{"compound": "Fe1 Mo1 O7 V1", "space_group": "P-1, triclinic", "system": "(010) surface plane", "method": "r2SCAN+U", "adsorption energy of H2O at a cation site [eV]": -0.70, "adsorption energy of CO at a cation site [eV]": -0.30, "CO adsorption energy minus H2O adsorption energy on a metal/metalloid cation [eV]": 0.41}
{"compound": "O28 P8 V1 Zr3", "space_group": "P1, triclinic", "system": "(001) surface plane", "method": "r²SCAN", "γ_surf [J/m²]": 0.85}
{"compound": "Ni2 Pr1 Si2", "space_group": "I4/mmm, tetragonal", "method": "r²SCAN", "enthalpy of formation [eV/atom]": -0.80}
{"compound": "Tl2ZrBr6", "space_group": "R-3", "method": "HSE06", "calculated smallest direct gap [eV]": 3.60, "calculated E_gap with SO coupling [eV]": 3.48}
{"compound": "KAu6In4", "space_group": "P-6", "method": "r2SCAN+rVV10", "K_0 [GPa]": 85}
{"compound": "As2 S1 Te2", "space_group": "R-3m, rhombohedral", "method": "HSE06", "calculated band gap [eV]": 1.02}
{"compound": "Nb18 Ni1 O36 Ti5", "space_group": "P3, trigonal", "method": "r2SCAN+U", "remark": "the magnetic order is undecided", "largest site-resolved magnetic moment [Bohr magnetons]": 1.67, "saturation magnetic polarisation J_s [T]": 0.00}
{"compound": "Ag3Au2Sn", "space_group": "R32", "method": "r²SCAN", "shear modulus G [GPa]": 19, "Young modulus [GPa]": 55}